Calculated properties

With r2SCAN, we obtain for a random alloy of CdxMg1−xCN2 (x = 0.733) in R-3m a formation energy of -0.21 eV/atom.
Calculations on the GaHf2Sb3(101) surface in P-4m2 (outermost layer a half-occupied layer of Sb, subsurface Sb and 2 Hf) with r2SCAN yield an electron work function of 4.60 eV.
With r2SCAN, we obtain for the (10-10) surface of Rh6Sn5B2 in P-62m (ending in Sn over Sn and 2 Rh) an outward displacement of the outermost Sn atoms relative to the slab centre of 0.15 Å.
With CCSD(T) embedded in RPA+, we obtain for Pt migration by the interstitial mechanism in Si (diamond-cubic, charge 0) an Em (3D) of 0.22 eV.
With r2SCAN, we obtain for the chalcopyrite AlCuS2(101) surface (outermost layer Cu, subsurface S and Cu and, on the other side, outermost layer S, subsurface Al, S and Al) an averaged surface energy E_surf of 0.63 J/m2, an E_CBM − ESS (lowest unoccupied surface state) of 0.14 eV and an isotropic part of the mean tensile surface stress of -0.2 N/m.
Calculations on the point defect V_Al in AlCd2AgTe4 in I-42m with r2SCAN+rVV10 with HSE06 band edges yield an acceptor ionization energy (0/-) of 0.68 eV, a transition level ε(0/-) measured down from the CBM of 1.15 eV, a transition level ε(2-/3-) measured from the VBM of 1.32 eV and a transition level ε(2-/3-) measured down from the CBM of 0.50 eV.
With r2SCAN+rVV10 with HSE06 band edges, we obtain for the point defect Se_Br in Ba2AsSe3Br in Pnma (remark: further charges may be stable) an emission linewidth at 300 K for electron capture by the 0 charge state of 0.35 eV.
Calculations on a dilute Fe solute in RhZr6Te2 in P-62m with r2SCAN (remark: it replaces Rh) yield a solution enthalpy at the solid solubility limit of 0.06 eV, a solute misfit volume of -4.3 Å³ per solute atom and a solute magnetic moment of 1.2 μB.
With r2SCAN with HSE06 band edges, we obtain for the point defect Sr_i in Sr3GeO5 in P4/ncc (remark: further charges may be stable) a ZPL position for hole capture by a center of charge 0 of 2.99 eV, a reorganization energy for hole capture by the q = 0 defect of 1.33 eV, a PL peak position for radiative hole capture by the 0 charge state of 1.65 eV and a full width at half maximum of the emission band at 300 K for hole capture at charge 0 of 0.71 eV.
Calculations on the B_Si-B_Si associate in α-quartz SiO2 in P3221 with PBE0 (remark: the host may rearrange around B_Si–B_Si(0)) yield an association energy for B_Si (q = 0) + B_Si (q = 0) ⇌ (B_Si–B_Si) (q = 0) (positive if bound) of 2.00 eV.
With r2SCAN+U, we obtain for the MnZnSi2O6(010) surface in C2/c (outermost layer Zn (out of ZnO2), subsurface 2 O (out of ZnO2) and Mn) a tensile surface stress τ averaged over in-plane directions of 1.4 N/m.
With r2SCAN+rVV10, we obtain for the AlGeTe3(10-11) surface in P-31m (outermost layer Te, subsurface Al, from the bulk band edges) a CBM depth below vacuum of 4.22 eV.